TASK gives K$_6$Si$_{10}$O$_{23}$ (space group Amm2, orthorhombic) an excess of the minimum direct energy gap over E$_g$ (DFT, TASK functional) of 0.13 eV.

TASK gives ordered Cd$_{0.6}$Zn$_{0.4}$Te$_{0.2}$Se$_{0.8}$ (space group Imm2, orthorhombic) an excess of the minimum direct energy gap over E$_g$ (DFT, TASK functional) of 0.00 eV.